DFT results

## rhombohedral Bi2Se3 in R-3m
PET-OMAD-S+D3(BJ) (machine-learned potential) results
elastic stiffness coefficient c44: 38.30 GPa

## trigonal In₃P₂Sb in P3m1
AM05 results
remark: doubtful
elastic stiffness coefficient c44: 23.70 GPa
Poisson's ratio (Voigt–Reuss–Hill average): 0.310
Vickers hardness (empirical model): 3.502 GPa
longitudinal sound velocity v_l (polycrystalline): 4.080 km/s
polycrystalline shear wave velocity: 2.143 km/s
Debye temperature Θ_D from the average sound velocity: 232.4 K